Simulation summary

β-manganese monoboride (gap: HSE06, wavelength: 193, period: 100, width: 30, height: 150) was studied in Meep, on r2SCAN, where its WGP ER (λ = 193 nm) equals 24.0 dB and its pass-axis transmittance of the wire grid at 193 nm equals 29 %.